{"formula": "Mo0.5W0.5S2 on MoSeS", "xc": "HSE06 with r²SCAN's spin-orbit shift", "computed lower sheet's gap [eV]": 1.94, "computed upper sheet's gap [eV]": 2.05}
{"formula": "PtSSe/MoS2 van der Waals heterostructure", "xc": "HSE06 with r²SCAN's spin-orbit shift", "computed lower sheet's gap [eV]": 2.07, "computed upper sheet's gap [eV]": 2.11}